Sr2TeF2 (I4/mmm)
functional: HSE06+BSE
binding energy of the first direct exciton: 0.515 eV
EX (lowest bright state): 2.870 eV
index of refraction n at a wavelength of 589 nm accounting for electron-hole attraction: 2.377

Ti2HfN3 (Immm)
functional: DFT (PBEsol)
E_form: -1.88 eV per atom

CdZnPb2As4 (I-4, #82)
functional: optB88-vdW
mean density of states in a window of roughly ±0.2 eV centred on EF: 0.083 states/eV per atom

Cd4MgZnSe5Te (Cm, #8), -3% biaxial strain in (001), no Poisson relaxation
functional: DFT (PBEsol)
remark: without LO-TO splitting
highest phonon wavenumber at q = 0 (without LO–TO splitting): 324 1/cm